Formula, Symmetry, Case, Method, Remark, Result
cubic Y2O3, Ia-3, "Hf_{Y}–Hf_{Y} complex, charge -1, spin 1/2, on the Y site with 6 O at a mean 2.28 Å and the Y site with 6 O at a mean 2.28 Å, about C1 symmetry, nucleus: O with 4 Y at 2.23 to 2.27 Å, 4.42 Å from the atom with the most spin", HSE, -, isotropic ¹⁷O hyperfine coupling a -13.6 MHz; axial ¹⁷O hyperfine coupling b (A∥ = a + 2b) -3.23 MHz; quadrupole coupling eQVzz/h of ¹⁷O -0.91 MHz; field-gradient asymmetry η 0.70; net spin on the atom (in its Voronoi cell) 0.062 electrons; net s spin on the atom (in its PAW sphere) 0.002 electrons
zircon-type ZrSiO4, -, "Y_{Zr} center, charge +1, spin 1, about C1 symmetry, nucleus: O with 1 Si at 1.66 Å and 2 Zr at 2.13 to 2.81 Å, 5.08 Å from the atom with the most spin", PBEsol on HSE06 geometries, -, isotropic ¹⁷O hyperfine coupling a -14.4 MHz; axial ¹⁷O hyperfine coupling b (A∥ = a + 2b) -30.7 MHz; quadrupole coupling eQVzz/h of ¹⁷O -5.78 MHz; net spin on the atom (in its Voronoi cell) 0.399 electrons
ZrHfO4, Pc, "Sb_{Hf} center, polar orthorhombic phase, Hf and Zr in alternate (001) planes, charge 0, spin 1/2, about C1 symmetry, nucleus: O with 1 Hf at 2.06 Å, 1 Sb at 2.08 Å and 1 Zr at 2.19 Å, 2.08 Å from the atom with the most spin", DD-PBE0 on HSE06 geometries, this charge is never the stable one, isotropic ¹⁷O hyperfine coupling a -37.8 MHz; axial ¹⁷O hyperfine coupling b (A∥ = a + 2b) -11.1 MHz; quadrupole coupling eQVzz/h of ¹⁷O -3.66 MHz; net spin on the atom (in its Voronoi cell) 0.068 electrons
alpha-quartz SiO2, P3221, "P on Si's site next to S on O's site, charge 0, spin 1/2, about C1 symmetry, nucleus: O with 1 P at 1.59 Å and 1 Si at 1.64 Å, 1.59 Å from the atom with the most spin", r²SCAN on HSE06 geometries, this charge is never the stable one; in a test radical the isotropic part was over 25% off the all-electron value, isotropic ¹⁷O hyperfine coupling a -12.3 MHz; axial ¹⁷O hyperfine coupling b (A∥ = a + 2b) -2.78 MHz
HfO2, Pca21, "Mg on Hf's site next to Mg on Hf's site, charge -1, spin 1/2, about C1 symmetry, nucleus: O with 1 O at 1.33 Å, 2 Mg at 2.25 to 2.30 Å and 1 Hf at 2.50 Å, 1.33 Å from the atom with the most spin", DD-PBE0 on HSE06 geometries, this charge is never the stable one; the electron may be partly the host's own, isotropic ¹⁷O hyperfine coupling a -28.4 MHz; axial ¹⁷O hyperfine coupling b (A∥ = a + 2b) -74.3 MHz; net spin on the atom (in its Voronoi cell) 0.420 electrons
periclase (MgO), -, "Hf_{Mg} center, charge 0, spin 1, about C2h symmetry, nucleus: O with 6 Mg at 2.07 to 2.11 Å, 4.74 Å from the atom with the most spin, mean of 4 alike", HSE, -, isotropic ¹⁷O hyperfine coupling a -4.21 MHz; axial ¹⁷O hyperfine coupling b (A∥ = a + 2b) -0.14 MHz; quadrupole coupling eQVzz/h of ¹⁷O 0.39 MHz; field-gradient asymmetry η 0.04; net spin on the atom (in its Voronoi cell) 0.003 electrons; net s spin on the atom (in its PAW sphere) 0.001 electrons
m-ZrO2, -, "Y_{Zr}–V_{O} complex, charge 0, spin 1/2, on the O site with 3 Zr at a mean 2.09 Å, about C1 symmetry, nucleus: O with 3 Zr at 2.11 to 2.30 Å and 1 Y at 2.29 Å, 4.52 Å from the atom with the most spin", PBEsol on HSE06 geometries, -, isotropic ¹⁷O hyperfine coupling a -3.91 MHz; axial ¹⁷O hyperfine coupling b (A∥ = a + 2b) -2.96 MHz; quadrupole coupling eQVzz/h of ¹⁷O 1.39 MHz; net spin on the atom (in its Voronoi cell) 0.045 electrons
monoclinic Ga2O3, -, "C_{O}–Ge_{Ga} complex, charge 0, spin 1/2, on the Ga site with 4 O at a mean 1.84 Å and the O site with 3 Ga at a mean 1.87 Å, about C1 symmetry, nucleus: O with 1 Ge at 1.81 Å and 3 Ga at 2.03 to 2.22 Å, 2.96 Å from the atom with the most spin", DD-PBE0 on HSE06 geometries, -, isotropic ¹⁷O hyperfine coupling a -6.47 MHz; axial ¹⁷O hyperfine coupling b (A∥ = a + 2b) -1.94 MHz; quadrupole coupling eQVzz/h of ¹⁷O -4.48 MHz; net spin on the atom (in its Voronoi cell) 0.010 electrons
alpha-Al2O3, R-3c, "Tc_{Al} center, charge -1, spin 1/2, about C3 symmetry, nucleus: O with 3 Al at 1.81 to 1.98 Å and 1 Tc at 2.10 Å, 2.1 Å from the atom with the most spin, mean of 3 alike", HSE, -, isotropic ¹⁷O hyperfine coupling a -0.39 MHz; axial ¹⁷O hyperfine coupling b (A∥ = a + 2b) -3.30 MHz; quadrupole coupling eQVzz/h of ¹⁷O 2.46 MHz; field-gradient asymmetry η 0.35; net spin on the atom (in its Voronoi cell) 0.023 electrons; net p spin on the atom (in its PAW sphere) 0.008 electrons
InGaZnO4, P2/m, "W on In's site, Ga and Zn ordered in rows, charge +2, spin 1/2, on the In site with 6 O at a mean 2.19 Å, about Ci symmetry, nucleus: O with 1 Ga at 1.97 Å and 3 In at 2.17 to 2.27 Å, 3.95 Å from the atom with the most spin, mean of 2 alike", HSE, sensitive to the k-mesh, isotropic ¹⁷O hyperfine coupling a -6.42 MHz; axial ¹⁷O hyperfine coupling b (A∥ = a + 2b) -1.11 MHz; quadrupole coupling eQVzz/h of ¹⁷O -1.65 MHz; field-gradient asymmetry η 0.41; net spin on the atom (in its Voronoi cell) 0.006 electrons; net s spin on the atom (in its PAW sphere) 0.001 electrons
sinoite (Si2N2O), -, "Ni_{Si} center, charge -1, spin 3/2, about C1 symmetry, nucleus: O with 1 Si at 1.59 Å and 1 Ni at 1.78 Å, 1.78 Å from the atom with the most spin", PBEsol on HSE06 geometries, -, isotropic ¹⁷O hyperfine coupling a -21.5 MHz; axial ¹⁷O hyperfine coupling b (A∥ = a + 2b) -5.07 MHz; quadrupole coupling eQVzz/h of ¹⁷O -3.42 MHz; net spin on the atom (in its Voronoi cell) 0.240 electrons
rutile TiO2, P42/mnm, "Al on Ti's site next to interstitial H, charge -1, spin 1/2, about C1 symmetry, nucleus: O with 3 Ti at 1.88 to 2.03 Å, 2.03 Å from the atom with the most spin", r²SCAN on HSE06 geometries, in a test radical the isotropic part was over 25% off the all-electron value, isotropic ¹⁷O hyperfine coupling a 3.39 MHz; axial ¹⁷O hyperfine coupling b (A∥ = a + 2b) -1.85 MHz
bixbyite In2O3, -, "Ga_{In}–Mo_{In} complex, charge +2, spin 1/2, on the In site with 6 O at a mean 2.19 Å and the In site with 6 O at a mean 2.19 Å, about C1 symmetry, nucleus: O with 1 Mo at 1.95 Å and 3 In at 2.29 to 2.32 Å, 1.95 Å from the atom with the most spin", r²SCAN on HSE06 geometries, in a test radical the isotropic part was over 25% off the all-electron value, isotropic ¹⁷O hyperfine coupling a -8.25 MHz; axial ¹⁷O hyperfine coupling b (A∥ = a + 2b) -7.37 MHz
rutile SnO2, P42/mnm, "Ru on Sn's site, charge 0, spin 1, about D2h symmetry, nucleus: O with 1 Ru at 2.01 Å and 2 Sn at 2.07 Å, 2.01 Å from the atom with the most spin, mean of 4 alike", r²SCAN on HSE06 geometries, in a test radical the isotropic part was over 25% off the all-electron value, isotropic ¹⁷O hyperfine coupling a -4.40 MHz; axial ¹⁷O hyperfine coupling b (A∥ = a + 2b) -6.18 MHz
HfSiO4, I41/amd, "Sb on Hf's site, charge -2, spin 1/2, about D2d symmetry, nucleus: O with 1 Si at 1.65 Å and 2 Hf at 2.08 to 2.21 Å, 4.31 Å from the atom with the most spin, mean of 4 alike", DD-PBE0 on HSE06 geometries, this charge is never the stable one, isotropic ¹⁷O hyperfine coupling a -3.02 MHz; axial ¹⁷O hyperfine coupling b (A∥ = a + 2b) -0.34 MHz; quadrupole coupling eQVzz/h of ¹⁷O 3.00 MHz; net spin on the atom (in its Voronoi cell) 0.002 electrons
alpha-quartz GeO2, P3121, "F on O's site next to Y on Ge's site, charge +1, spin 1/2, about C1 symmetry, nucleus: O with 1 Ge at 1.80 Å and 1 Y at 2.63 Å, with the most spin", HSE, -, isotropic ¹⁷O hyperfine coupling a -44.0 MHz; axial ¹⁷O hyperfine coupling b (A∥ = a + 2b) -136 MHz; quadrupole coupling eQVzz/h of ¹⁷O -14.4 MHz; field-gradient asymmetry η 0.83; net spin on the atom (in its Voronoi cell) 0.941 electrons; net s spin on the atom (in its PAW sphere) 0.012 electrons
wurtzite ZnO, -, "Ag_{Zn}–V_{O} complex, charge 0, spin 1/2, about Cs symmetry, nucleus: O with 4 Zn at 1.93 to 1.99 Å, 3.13 Å from the atom with the most spin", HSE, this charge is never the stable one, isotropic ¹⁷O hyperfine coupling a -15.7 MHz; axial ¹⁷O hyperfine coupling b (A∥ = a + 2b) -5.62 MHz; quadrupole coupling eQVzz/h of ¹⁷O -0.90 MHz; field-gradient asymmetry η 0.01; net spin on the atom (in its Voronoi cell) 0.034 electrons; net s spin on the atom (in its PAW sphere) 0.002 electrons
hexagonal La2O3, P-3m1, "Cu_{La} center, charge -1, spin 1/2, about Cs symmetry, nucleus: O with 1 Cu at 2.12 Å and 5 La at 2.63 to 2.94 Å, 2.12 Å from the atom with the most spin", PBEsol on HSE06 geometries, -, isotropic ¹⁷O hyperfine coupling a -34.3 MHz; axial ¹⁷O hyperfine coupling b (A∥ = a + 2b) -21.2 MHz; quadrupole coupling eQVzz/h of ¹⁷O -4.07 MHz; net spin on the atom (in its Voronoi cell) 0.141 electrons